First-principles data

monoclinic HfO2 [P21/c], Lu on Hf's site next to Si on Hf's site, charge 0, spin 1/2, about C1 symmetry, nucleus: Hf with 7 O at 2.02 to 2.32 Å, 2.11 Å from the atom with the most spin by r2SCAN on HSE06 geometries (remark: a lower, rearranged state exists; the isotropic part lacks core polarization) → Hf-177 isotropic HFCC -11.1 MHz, axial part (A∥ − A_iso)/2 of the ¹⁷⁷Hf hyperfine tensor 0.64 MHz